Computed values

Crystal & Space group & Case & Method & Voronoi spin population of the atom [electrons] \\
\hline
diamond cubic silicon & Fd$\bar{3}$m, #227 & $\mathrm{Ru_{i}}$ defect, charge +1, spin 1/2, about D2d symmetry, nucleus: Si with 4 Si at 2.35 to 2.37 Å, 4.51 Å from the atom with the most spin, mean of 8 alike & r2SCAN on HSE06 geometries & 0.003 \\